According to r2SCAN, an O atom (bonded to 2 In, 1 Ga and 1 Zn; 2.74 Å from the defect) at an O vacancy (charge 0; the missing O was bonded to 2 In and 1 Ga; nearest metals In at 1.0 Å, In at 2.2 Å, Ga at 2.9 Å, Ga at 3.4 Å and Zn at 3.7 Å) in a-InGaZnO4 (cooling rate 270 K/ps) (remark: not checked against measurements; a learned potential made the glass; the structure isn't a minimum in HSE06; with the core hole its sign may differ) has an initial-state O 1s binding-energy shift (relative to its element's mean in the defect-free film) of 0.49 eV and an initial-state O 1s binding-energy shift (relative to the same atom without the defect) of 0.05 eV.